[r²SCAN + spin-orbit coupling] tetragonal Mg3AsN [No. 127], holes: Seebeck coefficient at 600 K and a carrier concentration of 1e+18 cm⁻³ = 566 μV K⁻¹, Seebeck coefficient at 600 K and a carrier concentration of 1e+19 cm⁻³ = 370 μV K⁻¹, Seebeck coefficient at 600 K and a carrier concentration of 1e+20 cm⁻³ = 192 μV K⁻¹, Seebeck coefficient at 600 K and a carrier concentration of 1e+21 cm⁻³ = 85 μV K⁻¹
[HSE06 + spin-orbit coupling] tetragonal AgGa3As2Se2 [No. 115]: electrical conductivity per relaxation time σ/τ of the undoped material at 600 K = 0.00063 ×10¹⁸ per Ω m s, electrical conductivity per relaxation time σ/τ of the undoped material at 900 K = 0.022 ×10¹⁸ per Ω m s
[r²SCAN] monoclinic Y2Si2O7 [No. 11], temp. 600 K: κ_lat = 3.8 W/m-K, lattice thermal conductivity κl in the absence of isotopic disorder = 3.8 W/m-K, phonon thermal conductivity for a grain size of 100 nm = 3.0 W/m-K, lattice heat diffusivity = 1.3 mm²/s, volumetric specific heat at constant volume = 2.85 MJ/(m³ K), heat-capacity-weighted anharmonic linewidth-to-frequency ratio in percent = 3.2
[HSE06 + spin-orbit coupling] rhombohedral potassium lead fluoride K4PbF6 [No. 167], electrons (remark: The electrons are so heavy that they may hop rather than move in bands, which the calculation assumes): Seebeck coefficient at 600 K and a carrier concentration of 1e+18 cm⁻³ = -804 μV K⁻¹, Seebeck coefficient at 600 K and a carrier concentration of 1e+19 cm⁻³ = -606 μV K⁻¹, Seebeck coefficient at 600 K and a carrier concentration of 1e+20 cm⁻³ = -407 μV K⁻¹, Seebeck coefficient at 600 K and a carrier concentration of 1e+21 cm⁻³ = -203 μV K⁻¹
[r²SCAN] orthorhombic V3SiC [No. 63]: average linear thermal expansivity at room temperature = 7.1 ppm/K, mean coefficient of linear thermal expansion from 300 to 1000 K = 8.4 ppm/K, direction-averaged linear thermal expansivity at room temperature from a full quasi-harmonic calculation = 7.3 ppm/K, electronic part of the thermal expansion = 0.2 ppm/K, Gruneisen constant at room temperature = 1.64, thermal pressure coefficient at room temperature = 4.7 MPa/K
[r²SCAN+rVV10] GaGeTe [R-3m], at 300 K: median group speed of heat-carrying modes in the direction of poorest heat conduction = 1.0 km s⁻¹, τ_median of heat carriers along the axis of smallest κ = 120 ps
[r²SCAN] rhombohedral copper tin phosphide Cu4SnP10 [No. 160]: largest longitudinal piezoelectric stress constant = 0.28 C m⁻², effective d33 along the optimum direction = 1.7 pC/N, largest piezoelectric shear constant d = 2.1 pC/N, unsigned hydrostatic piezo coefficient dh = 3.9 pC/N, max. longitudinal piezo voltage constant g = 11.8 mV m/N, maximum k_t² = 0.3 %
[r²SCAN] orthorhombic calcium platinum oxide CaPtO3 [No. 63]: low-frequency dielectric constant = 12.3
[r²SCAN+U] orthorhombic Ni2GaO2(BO3) [No. 55]: mean on-site interatomic force constant (IFC) for Ni = 219 N/m, mean on-site interatomic force constant (IFC) for Ga = 272 N/m, mean on-site interatomic force constant (IFC) for B = 609 N/m, mean on-site interatomic force constant (IFC) for O = 295 N/m
[r²SCAN] monoclinic Na2UTe2O10 [No. 12]: low-frequency dielectric constant = 10.2
[r²SCAN+U] Ba4YMn3O12 [R-3m], at 300 K: phonon thermal conductivity in the a direction inside one 100 nm grain = 1.7 W/m-K, b-axis κph within one 100 nm crystallite = 1.7 W/m-K, grain-interior phonon thermal conductivity parallel to c at 100 nm grain size = 1.9 W/m-K
[r²SCAN + spin-orbit coupling] AgInS2 [R-3m], electrons (remark: The undoped crystal's own electrons and holes change the coefficient by 10 μV/K or more up to 10¹⁹ per cm³ at 600 K and up to 10²⁰ at 900 K, and the second set's often at heavier doping and lower temperature too. Those values hang on the gap, and on giving electrons and holes the same relaxation time. r2SCAN usually makes a gap too narrow. HSE06 gives these bands a gap of 0.90 eV): Seebeck coefficient at 600 K and a carrier concentration of 1e+18 cm⁻³ = -62 μV K⁻¹, Seebeck coefficient at 600 K and a carrier concentration of 1e+19 cm⁻³ = -259 μV K⁻¹, Seebeck coefficient at 600 K and a carrier concentration of 1e+20 cm⁻³ = -169 μV K⁻¹, Seebeck coefficient at 600 K and a carrier concentration of 1e+21 cm⁻³ = -42 μV K⁻¹
[r²SCAN] orthorhombic Ga5P3Se2S [No. 25]: mean on-site interatomic force constant (IFC) for Ga = 169 N/m, mean on-site interatomic force constant (IFC) for P = 205 N/m, mean on-site interatomic force constant (IFC) for Se = 136 N/m, mean on-site interatomic force constant (IFC) for S = 140 N/m
[r²SCAN+rVV10] monoclinic IrSb3S6 [No. 11], temp. 300 K: heat-carrier mean free path (median) = 15 nm, median speed of heat-carrying phonons = 1.7 km s⁻¹, median phonon scattering time for heat-carrying modes = 7.3 ps
[r²SCAN+rVV10] In4S3 [Pnnm], at 300 K: ω at 50% κph accumulation (100 nm grains) = 40 cm^-1, ω at 90% κph accumulation (100 nm grains) = 103 cm^-1
[HSE06 + spin-orbit coupling] monoclinic Ba4Au2AsP [No. 10]: S (undoped, 600 K) = -750 μV K⁻¹, S (undoped, 900 K) = -531 μV K⁻¹